crystal	space group	system	functional	change in total magnetization of the cell upon insertion of one O atom [μB]
HfTa2N	P4/nmm	interstitial O	r²SCAN	0.00